Simulation summary

Task: estimate the r2SCAN+rVV10 result for the (11-20) surface of LiGa3SnP4 [P3m1].
Answer: E_vac − E_F 5.00 eV

Task: estimate the r²SCAN result for Bi₄SnHf₃Cs [P6/mmm, hexagonal].
Answer: calculated density 8.81 g/cm³, energy above the lowest-energy combination of other phases 37 meV per atom, cohesive energy E_c 3.89 eV atom⁻¹ and DOS(E_F) 0.50 per eV per atom